Calculated properties

* GST124, sheet: PBEsol (remark: doubtful) ionization energy 4.67 eV